DFT results

Compound, Case, Theory, Remark, Result
am-Ga2O3, "Ga atom (with a share of the trapped electrons; neighbours O at 1.90, 1.90 and 1.93 Å; nearest metal Ga at 2.60 Å; 1.36 Å from the defect) at an O vacancy (charge 0; the missing O was bonded to 3 Ga; nearest metals Ga at 1.4 Å, Ga at 1.6 Å, Ga at 2.1 Å, Ga at 3.0 Å and Ga at 3.4 Å)", HSE06 on r2SCAN geometries, such values missed their lab check; a learned potential made the glass, ⁷¹Ga quadrupole coupling constant (C_Q) -19.3 MHz; asymmetry parameter of the nuclear quadrupole interaction 0.76
amorphous In-Ga-Zn oxide (In:Ga:Zn = 1:3:2), "Ga atom (bonded to 5 O; 3.39 Å from the defect) (the higher in coupling of 2 such) at interstitial H (charge +1; as a hydroxyl; nearest metals Ga at 2.5 Å, Zn at 2.7 Å, In at 2.8 Å, Ga at 3.4 Å and Ga at 3.4 Å)", LAK on r2SCAN geometries, such values missed their lab check; a learned potential made the glass, ⁷¹Ga quadrupole coupling constant (C_Q) 15.8 MHz
amorphous oxide with a metal composition of In:Ga:Zn = 1:3:6, "Ga atom (bonded to 4 O; to 5 O without the defect; 3.63 Å from the defect) at an O vacancy holding two H (charge 0; as two H on metals; the missing O was bonded to 1 Ga and 3 Zn; nearest metals Zn at 2.0 Å, Zn at 2.1 Å, Ga at 2.6 Å, Zn at 2.8 Å and Zn at 3.3 Å)", LAK on r2SCAN geometries, "such values missed their lab check; a learned potential made the glass; the sign means little, as η is near 1", ⁷¹Ga quadrupole coupling constant (C_Q) 9.9 MHz
amorphous oxide with a metal composition of In:Ga:Zn = 1:2:1, "Ga atom (bonded to 5 O; 2.42 Å from the defect) at interstitial H (charge -1; as a hydroxyl; nearest metals Ga at 2.4 Å, Zn at 2.5 Å, Zn at 2.5 Å, In at 2.6 Å and Ga at 2.8 Å)", LAK on r2SCAN geometries, "such values missed their lab check; a learned potential made the glass; metals trap two of the electrons, and in HSE06 such forms are almost never as stable as charge +1", ⁷¹Ga quadrupole coupling constant (C_Q) -12.5 MHz
amorphous InGaZnO4 of low density (5.24 g/cm³), "Ga atom (bonded to 4 O; 2.79 Å from the defect) at an O vacancy holding one H (charge -1; as H on metal; the missing O was bonded to 2 In and 1 Zn; nearest metals In at 1.6 Å, In at 1.8 Å, Zn at 2.2 Å, Zn at 2.6 Å and In at 3.4 Å)", HSE06 on r2SCAN geometries, "such values missed their lab check; a learned potential made the glass; metals trap two of the electrons, and in HSE06 such forms are almost never as stable as charge +1", ⁷¹Ga quadrupole coupling constant (C_Q) 21.1 MHz
amorphous In-Ga-Zn oxide (In:Ga:Zn = 3:1:2), "Ga atom (bonded to 4 O at 1.82 to 1.87 Å) (the lower in coupling of 2 such), defect-free, quenched sample 1", DFT-r2SCAN, such values missed their lab check; a learned potential made the glass, ⁷¹Ga quadrupole coupling constant (C_Q) 10.2 MHz; asymmetry parameter of the nuclear quadrupole interaction 0.69
amorphous ternary oxide containing gallium and zinc in a mole ratio of 1 to 2, "Ga atom (bonded to 5 O; 2.57 Å from the defect) at interstitial H (charge -1; as a hydroxyl; nearest metals Ga at 2.3 Å, Ga at 2.5 Å, Ga at 2.6 Å, Zn at 3.1 Å and Zn at 3.1 Å)", DFT-r2SCAN, "such values missed their lab check; a learned potential made the glass; metals trap two of the electrons, and in HSE06 such forms are almost never as stable as charge +1", ⁷¹Ga quadrupole coupling constant (C_Q) 12.6 MHz; asymmetry parameter of the nuclear quadrupole interaction 0.65
amorphous oxide with a metal composition of In:Ga:Zn = 1:1:2, "Ga atom (bonded to 5 O; 2.94 Å from the defect) at interstitial H (charge -1; as a hydroxyl; nearest metals Zn at 2.3 Å, Zn at 2.4 Å, In at 2.5 Å, Ga at 2.6 Å and Ga at 2.8 Å)", HSE06 on r2SCAN geometries, "such values missed their lab check; a learned potential made the glass; it may ionize in a larger cell; metals trap two of the electrons, and in HSE06 such forms are almost never as stable as charge +1", ⁷¹Ga quadrupole coupling constant (C_Q) -29.5 MHz
amorphous oxide with a metal composition of In:Ga:Zn = 2:1:1, "Ga atom (bonded to 4 O; 2.90 Å from the defect) at interstitial H (charge -1; as a hydroxyl; nearest metals Zn at 2.4 Å, Ga at 2.9 Å, In at 2.9 Å, In at 2.9 Å and In at 3.0 Å)", HSE06 on r2SCAN geometries, "such values missed their lab check; a learned potential made the glass; it may ionize in a larger cell; metals trap two of the electrons, and in HSE06 such forms are almost never as stable as charge +1", ⁷¹Ga quadrupole coupling constant (C_Q) -17.4 MHz
amorphous In-Ga-Zn oxide (In:Ga:Zn = 1:4:1), "Ga atom (bonded to 4 O; 3.66 Å from the defect) at an O vacancy (charge +2; the missing O was bonded to 1 In and 2 Ga; nearest metals Ga at 2.6 Å, In at 2.7 Å, Ga at 3.1 Å, Ga at 3.3 Å and Zn at 3.4 Å)", LAK on r2SCAN geometries, such values missed their lab check; a learned potential made the glass; includes a lasting rearrangement of the glass, ⁷¹Ga quadrupole coupling constant (C_Q) 20.7 MHz
amorphous In-Ga oxide (In:Ga = 1:5), "Ga atom (bonded to 4 O; 3.93 Å from the defect) at an O vacancy (charge +2; the missing O was bonded to 3 Ga; nearest metals Ga at 2.0 Å, Ga at 2.2 Å, Ga at 2.3 Å, Ga at 3.2 Å and Ga at 3.9 Å)", HSE06 on r2SCAN geometries, "such values missed their lab check; a learned potential made the glass; the sign means little, as η is near 1", ⁷¹Ga quadrupole coupling constant (C_Q) 9.4 MHz
amorphous ternary oxide containing indium and gallium in a mole ratio of 3 to 1, "Ga atom (bonded to 4 O; 2.17 Å from the defect) at an O vacancy holding one H (charge +1; as H on metal; the missing O was bonded to 1 In and 2 Ga; nearest metals Ga at 1.8 Å, Ga at 2.2 Å, In at 2.3 Å, In at 3.2 Å and Ga at 3.2 Å)", DFT-r2SCAN, such values missed their lab check; a learned potential made the glass, ⁷¹Ga quadrupole coupling constant (C_Q) 40.7 MHz; asymmetry parameter of the nuclear quadrupole interaction 0.53
amorphous oxide with a metal composition of In:Ga:Zn = 4:2:3, "Ga atom (bonded to 4 O; 3.69 Å from the defect) at an O vacancy holding one H (charge -1; as H on metal; the missing O was bonded to 2 In and 2 Ga; nearest metals In at 1.5 Å, Zn at 1.7 Å, In at 2.3 Å, Ga at 2.8 Å and Ga at 3.7 Å)", LAK on r2SCAN geometries, "such values missed their lab check; a learned potential made the glass; metals trap two of the electrons, and in HSE06 such forms are almost never as stable as charge +1; the sign means little, as η is near 1", ⁷¹Ga quadrupole coupling constant (C_Q) -17.8 MHz
amorphous Ga-Zn oxide (Ga:Zn = 2:1), "Ga atom (bonded to 4 O at 1.85 to 1.89 Å), defect-free, quenched sample 1", r2SCAN with semicore states, such values missed their lab check; a learned potential made the glass, ⁷¹Ga quadrupole coupling constant (C_Q) -10.1 MHz
amorphous oxide with a metal composition of In:Ga:Zn = 3:1:1, "Ga atom (bonded to 4 O; 3.25 Å from the defect) at interstitial H (charge -1; as a hydroxyl; nearest metals Zn at 2.3 Å, Zn at 2.5 Å, In at 2.5 Å, In at 2.8 Å and Ga at 3.0 Å)", HSE06 on r2SCAN geometries, "such values missed their lab check; a learned potential made the glass; metals trap two of the electrons, and in HSE06 such forms are almost never as stable as charge +1; includes a lasting rearrangement of the glass", ⁷¹Ga quadrupole coupling constant (C_Q) 18.2 MHz
amorphous ternary oxide containing indium and gallium in a mole ratio of 1 to 2, "Ga atom (bonded to 4 O; 3.20 Å from the defect) at an O vacancy (charge 0; the missing O was bonded to 4 Ga; nearest metals Ga at 1.8 Å, Ga at 2.1 Å, Ga at 2.3 Å, Ga at 2.3 Å and Ga at 3.2 Å)", LAK on r2SCAN geometries, such values missed their lab check; a learned potential made the glass, ⁷¹Ga quadrupole coupling constant (C_Q) -24.1 MHz